Simulation summary

Task: estimate the r2SCAN result for LaYPt4Sn2 (space group #187).
Answer: volume 21.1 Å³ per atom